According to LAK on r2SCAN geometries, a Zn atom (neighbours O at 1.88, 1.95 and 1.97 Å; nearest metal Ga at 2.98 Å; 1.95 Å from the defect) at an O vacancy (charge +1; the missing O was bonded to 2 In and 1 Zn; nearest metals Zn at 1.9 Å, In at 2.2 Å, In at 2.5 Å, Zn at 2.8 Å and Zn at 3.1 Å) in amorphous InGaZnO4 (cooled at 270 K/ps) (remark: a learned potential made the glass; this form is never the stable one in HSE06) has a s contribution to the local spin moment in the PAW sphere of 0.026 electrons, a p contribution to the atom's net spin in its projector augmented-wave (PAW) sphere of 0.032 electrons and a d component of the site-projected spin magnetisation (PAW sphere) of 0.008 electrons.